Computed values

amorphous SnO2, reaction Sn-O + H2 → Sn-H + H-O of one molecule with one Sn-O bond, at one 2.03 Å bond picked as typical, with the attacked Sn bonded to 6 O, and the leaving O to 3 Sn at angles of 107° and 127° to the bond, in the product / r²SCAN+rVV10 (remark: a learned potential made the glass; other bonds change too; reducing the cations instead may be far more favourable; the attacked bond doesn't fully break) / Bader charge of the attacked Sn 2.35 e / Bader charge of the leaving O -1.29 e / Bader charge of the molecule's attacking H -0.32 e / Bader charge of the transferred H 0.62 e